Computed values

- ZrMoS4 in P2/m, at 4 GPa: rev-vdW-DF2 distance from Mo to its farthest first-shell neighbor 2.435 Å, volumetric change -7.031 %